First-principles data

Zr₄RuPt₃Si₄ (Pm) (uniaxially strained by +3% along [010]) was studied in PBE, where its volume equals 16.6 Å³/atom.